When an N atom (bonded to C and N, and to 2 Mo of the surface) of intact adsorbed benzotriazole on bare (110)-oriented molybdenum surface (coverage 0.89 per nm²) is calculated with r²SCAN+rVV10, the bonded N–C distance is 1.40 angstrom, the bonded N–N distance is 1.41 angstrom, the shortest N(adsorbate)–Mo(surface) bond length is 2.22 angstrom, the distance from N to the farthest surface Mo atom bonded to it is 2.30 angstrom and the vertical offset Δz from the highest non-H atom of the pre-adsorption surface is 1.7 angstrom.
When an N atom (in C6H16MoN3; bonded to C and Mo) of the adsorbed product of the step O-Mo(NtBu)2(NMe2)* → O-Mo(NtBu)(NMe2)(NH)* + Me2C=CH2 (earlier: Mo(NtBu)2(NMe2)2 binds at O-H and loses NMe2 as HNMe2) on (101) face of alpha-cristobalite SiO2 carrying 4.9 hydroxyls per square nanometre as single silanols (coverage 0.61 per nm²) is calculated with r²SCAN+rVV10 (remark: the product may have lower forms), the bonded N–C distance is 1.44 angstrom, the bonded N–Mo distance is 1.73 angstrom and the vertical offset Δz from the highest non-H atom of the pre-adsorption surface is 2.2 angstrom.
We ran r²SCAN+rVV10 on an N atom (bonded to 2 C and Si; accepting an H bond from O) of intact adsorbed SiMe2(NMe2)2 on Al2O3 (amorphous, 7.2 surface OH per nm²) (coverage 0.90 per nm²) (remark: one small patch, and a learned potential made the glass; the surface is metastable, as it has a lower form) and found that its bonded N–C distance is 1.47 angstrom, its bonded N–Si distance is 1.76 angstrom, its H···A distance as acceptor A in O–H···A is 1.72 angstrom and its vertical offset Δz from the highest non-H atom of the pre-adsorption surface is 0.8 angstrom.
We ran r²SCAN+rVV10 on an N atom (bonded to 2 C and Hf) of intact adsorbed Hf(NMe2)4 on InGaZnO4 (amorphous, 6.9 surface OH per nm²) (coverage 0.86 per nm²) (remark: one small patch, and a learned potential made the glass; the surface is metastable, as it has a lower form) and found that its bonded N–C distance is 1.45 angstrom, its bonded N–Hf distance is 2.06 angstrom and its vertical offset Δz from the highest non-H atom of the pre-adsorption surface is 3.1 angstrom.
When an N atom (bonded to 2 C and Mo, and to Ru of the surface; one of 2 alike) of intact adsorbed Mo(NMe2)4 on Ru(0001), with a quarter layer of O in hcp hollows (2×2) (coverage 0.99 per nm²) is calculated with r²SCAN+rVV10 (remark: partly dissociated, with a bond stretched by over 18%), the bonded N–C distance is 1.47 angstrom, the bonded N–Mo distance is 2.35 angstrom, the adsorbate–substrate bond distance d(N–Ru) is 2.24 angstrom and the vertical offset Δz from the highest non-H atom of the pre-adsorption surface is 1.1 angstrom.
We ran r2SCAN meta-GGA on the C_i-N_i associate in 4H-silicon carbide (4H polytype, charge -1, C1 symmetry) and found that its nitrogen–carbon bond distance in the defect center is 1.449 angstrom, its interatomic distance d_C–C from the defect C, averaged over 2 adjacent C atoms is 1.534 angstrom and its net μ_spin is 0 μ_B.
When an N atom (bonded to 3 C, and to Ru of the surface) of intact adsorbed NMe3 on clean RuAl(110) (coverage 1.00 per nm²) is calculated with r²SCAN+rVV10, the bonded N–C distance is 1.48 angstrom, the adsorbate–substrate bond distance d(N–Ru) is 2.34 angstrom and the vertical offset Δz from the highest non-H atom of the pre-adsorption surface is 2.5 angstrom.
When an N atom (bonded to 2 C, and to Al of the surface) of intact adsorbed pyridine on bare (111)-oriented aluminum surface (coverage 0.91 per nm²) is calculated with r²SCAN+rVV10, the bonded N–C distance is 1.35 angstrom, the adsorbate–substrate bond distance d(N–Al) is 2.08 angstrom and the vertical offset Δz from the highest non-H atom of the pre-adsorption surface is 2.5 angstrom.
We ran r²SCAN+rVV10 on an N atom (bonded to 2 C and Si; accepting an H bond from O) of intact adsorbed SiMe2(NMe2)2 on hydroxylated monoclinic HfO2(-111), with 2.3 terminal OH and 2.3 bridging OH per nm² (coverage 0.76 per nm²) and found that its bonded N–C distance is 1.46 angstrom, its bonded N–Si distance is 1.74 angstrom, its H···A distance as acceptor A in O–H···A is 2.07 angstrom and its vertical offset Δz from the highest non-H atom of the pre-adsorption surface is 1.8 angstrom.